Relaxed structures from a DFT study of N on P's site next to interstitial H in GaP (F-43m)

They can include metastable forms, forms that only their symmetry keeps from distorting, and reference structures, such as a clean host or a free molecule. Many lattices were held, and may come from another functional. Learned potentials proposed many of the starting structures, and made any amorphous part.

A supercell with the defect (32 Ga, 1 H, 1 N and 31 P atoms, net moment 1 μB), relaxed in r2SCAN:
65
Lattice="0 0 10.9039 0 10.9039 0 -10.9039 0 0" pbc="T T T"
Ga -8.192 2.716 0.011
Ga -5.477 5.428 0.036
P -4.104 1.38 1.346
P -9.524 6.803 1.342
P -1.357 9.544 1.347
P -9.548 1.355 1.371
P -6.831 4.072 1.398
P -1.382 4.097 1.372
P -4.093 6.812 1.364
P -6.802 9.522 1.369
Ga -8.158 0.005 2.721
Ga -2.714 0.038 2.687
Ga -10.902 2.744 2.724
Ga -2.738 5.468 2.743
Ga -10.862 8.192 2.686
Ga -5.44 8.168 2.745
Ga -5.443 2.75 2.769
Ga -8.161 5.46 2.768
P -1.313 6.833 4.04
P -4.073 9.585 4.045
P -6.802 1.357 4.107
P -1.357 1.378 4.085
P -9.547 4.097 4.109
P -9.521 9.546 4.083
P -4.098 4.152 4.167
P -6.756 6.801 4.164
Ga -2.569 8.325 5.306
Ga -10.862 0.04 5.437
Ga -2.729 2.732 5.45
Ga -8.169 2.734 5.454
Ga -0.021 5.466 5.462
Ga -8.17 8.179 5.451
Ga -5.44 10.885 5.462
Ga -5.41 5.496 5.674
H -3.774 7.119 6.51
P -9.524 1.384 6.827
P -4.093 1.362 6.818
P -1.443 4.15 6.823
P -9.542 6.812 6.818
P -6.755 9.466 6.829
P -1.312 9.59 6.797
P -6.834 4.07 6.862
N -4.386 6.518 7.112
Ga -2.946 5.496 8.134
Ga -5.409 7.956 8.134
Ga -5.478 2.69 8.202
Ga -0.048 2.748 8.17
Ga -8.218 5.429 8.201
Ga -0.02 8.168 8.164
Ga -8.16 10.862 8.17
Ga -2.738 10.886 8.162
P -1.382 1.354 9.533
P -1.443 6.807 9.48
P -9.546 9.521 9.533
P -4.098 9.463 9.478
P -6.831 1.328 9.558
P -9.577 4.072 9.557
P -4.133 4.067 9.563
P -6.833 6.768 9.56
Ga -10.902 0.002 10.886
Ga -2.729 2.731 10.899
Ga -0.048 5.46 10.882
Ga -8.169 8.176 10.896
Ga -2.729 8.18 10.897
Ga -5.443 10.861 10.88

A supercell with the defect (32 Ga, 1 H, 1 N and 31 P atoms, net moment 1 μB), relaxed in HSE06:
65
Lattice="0 0 10.9039 0 10.9039 0 -10.9039 0 0" pbc="T T T"
Ga -8.189 2.716 0.01
Ga -5.475 5.428 0.037
P -4.104 1.381 1.345
P -9.523 6.803 1.341
P -1.358 9.546 1.347
P -9.546 1.356 1.37
P -6.83 4.073 1.398
P -1.382 4.097 1.372
P -4.092 6.812 1.364
P -6.802 9.523 1.37
Ga -8.159 0.004 2.722
Ga -2.716 0.038 2.688
Ga -10.901 2.742 2.724
Ga -2.738 5.467 2.745
Ga -10.862 8.192 2.685
Ga -5.441 8.166 2.746
Ga -5.443 2.75 2.77
Ga -8.161 5.46 2.768
P -1.309 6.831 4.038
P -4.075 9.587 4.043
P -6.803 1.357 4.107
P -1.358 1.379 4.084
P -9.547 4.097 4.108
P -9.523 9.547 4.083
P -4.1 4.153 4.169
P -6.756 6.8 4.166
Ga -2.561 8.331 5.298
Ga -10.863 0.041 5.438
Ga -8.169 2.733 5.454
Ga -2.728 2.733 5.451
Ga -0.019 5.464 5.463
Ga -8.171 8.179 5.451
Ga -5.441 10.885 5.464
Ga -5.409 5.497 5.679
H -3.785 7.114 6.513
P -9.524 1.385 6.827
P -4.092 1.362 6.818
P -1.443 4.151 6.824
P -9.542 6.812 6.818
P -6.756 9.465 6.83
P -1.31 9.591 6.799
P -6.834 4.069 6.863
N -4.391 6.516 7.111
Ga -2.951 5.5 8.129
Ga -5.408 7.951 8.131
Ga -5.475 2.689 8.203
Ga -0.046 2.748 8.17
Ga -8.217 5.429 8.202
Ga -0.019 8.167 8.166
Ga -8.161 10.862 8.17
Ga -2.737 10.885 8.163
P -1.382 1.354 9.533
P -1.444 6.805 9.478
P -9.547 9.522 9.533
P -4.1 9.461 9.476
P -6.831 1.328 9.557
P -9.577 4.073 9.558
P -4.132 4.068 9.562
P -6.834 6.768 9.56
Ga -10.901 0.003 10.888
Ga -2.727 2.731 10.898
Ga -0.047 5.46 10.882
Ga -8.169 8.177 10.896
Ga -2.728 8.179 10.897
Ga -5.443 10.86 10.881

A supercell with the defect (32 Ga, 1 H, 1 N and 31 P atoms, net moment 1 μB), relaxed in PBEsol:
65
Lattice="0 0 10.9039 0 10.9039 0 -10.9039 0 0" pbc="T T T"
Ga -8.19 2.716 0.01
Ga -5.477 5.427 0.036
P -4.107 1.382 1.344
P -9.525 6.804 1.339
P -9.548 1.355 1.371
P -6.832 4.072 1.398
P -1.382 4.095 1.374
P -4.093 6.812 1.364
P -6.804 9.523 1.369
P -1.36 9.542 1.351
Ga -8.161 0.004 2.722
Ga -2.718 0.038 2.688
Ga 0 2.739 2.726
Ga -2.742 5.464 2.743
Ga -10.863 8.19 2.688
Ga -5.448 8.162 2.743
Ga -5.444 2.75 2.77
Ga -8.164 5.458 2.767
P -1.313 6.826 4.043
P -4.085 9.586 4.044
P -6.804 1.357 4.106
P -1.36 1.374 4.088
P -9.549 4.095 4.109
P -9.524 9.545 4.085
P -4.101 4.151 4.168
P -6.758 6.795 4.165
Ga -2.549 8.348 5.282
Ga -10.863 0.038 5.44
Ga -8.167 2.736 5.454
Ga -2.729 2.732 5.451
Ga -0.019 5.461 5.468
Ga -8.169 8.178 5.451
Ga -5.448 10.887 5.468
Ga -5.402 5.5 5.676
H -3.751 7.138 6.491
P -9.525 1.387 6.826
P -4.093 1.362 6.818
P -1.444 4.148 6.828
P -9.541 6.811 6.818
P -6.758 9.465 6.835
P -1.313 9.587 6.805
P -6.83 4.072 6.861
N -4.371 6.531 7.099
Ga -2.946 5.501 8.129
Ga -5.402 7.953 8.13
Ga -5.477 2.69 8.203
Ga -0.046 2.746 8.172
Ga -8.216 5.428 8.201
Ga -0.019 8.162 8.17
Ga -8.164 10.863 8.171
Ga -2.742 10.887 8.166
P -1.382 1.352 9.534
P -1.444 6.802 9.482
P -9.549 9.521 9.535
P -4.101 9.462 9.479
P -6.832 1.327 9.558
P -9.576 4.071 9.558
P -4.132 4.069 9.561
P -6.83 6.769 9.557
Ga 0 0 10.891
Ga -2.727 2.732 10.898
Ga -0.046 5.457 10.884
Ga -8.167 8.176 10.894
Ga -2.729 8.179 10.897
Ga -5.444 10.86 10.88

A supercell with the defect (32 Ga, 1 H, 1 N and 31 P atoms, net moment 1 μB), relaxed in RPBE:
65
Lattice="0 0 10.9039 0 10.9039 0 -10.9039 0 0" pbc="T T T"
Ga -8.189 2.717 0.009
Ga -5.475 5.429 0.035
P -4.107 1.38 1.346
P -9.525 6.801 1.341
P -9.547 1.355 1.371
P -6.83 4.073 1.398
P -1.381 4.095 1.374
P -4.092 6.812 1.363
P -6.803 9.523 1.37
P -1.359 9.543 1.351
Ga -8.161 0.004 2.722
Ga -2.718 0.036 2.69
Ga -10.903 2.74 2.725
Ga -2.741 5.465 2.743
Ga -10.864 8.189 2.688
Ga -5.446 8.164 2.743
Ga -5.443 2.749 2.769
Ga -8.164 5.459 2.766
P -1.314 6.826 4.043
P -4.082 9.583 4.047
P -6.803 1.356 4.107
P -1.359 1.375 4.087
P -9.548 4.095 4.109
P -9.524 9.545 4.084
P -4.101 4.15 4.165
P -6.759 6.797 4.161
Ga -2.566 8.327 5.303
Ga -10.864 0.038 5.441
Ga -2.728 2.733 5.449
Ga -8.169 2.733 5.453
Ga -0.018 5.462 5.465
Ga -8.17 8.18 5.45
Ga -5.446 10.887 5.466
Ga -5.408 5.497 5.664
H -3.759 7.134 6.495
P -9.525 1.385 6.829
P -4.092 1.363 6.817
P -1.44 4.148 6.826
P -9.54 6.812 6.818
P -6.759 9.469 6.833
P -1.314 9.587 6.804
P -6.832 4.071 6.859
N -4.373 6.531 7.099
Ga -2.935 5.498 8.131
Ga -5.409 7.966 8.133
Ga -5.475 2.691 8.201
Ga -0.047 2.746 8.171
Ga -8.217 5.429 8.2
Ga -0.018 8.164 8.168
Ga -8.164 10.864 8.171
Ga -2.741 10.887 8.165
P -1.381 1.352 9.534
P -1.44 6.803 9.482
P -9.548 9.521 9.535
P -4.101 9.465 9.48
P -6.831 1.328 9.557
P -9.576 4.072 9.558
P -4.128 4.068 9.562
P -6.832 6.771 9.559
Ga -10.903 0.001 10.89
Ga -2.727 2.73 10.9
Ga -0.047 5.459 10.883
Ga -8.169 8.176 10.897
Ga -2.728 8.181 10.897
Ga -5.443 10.861 10.881
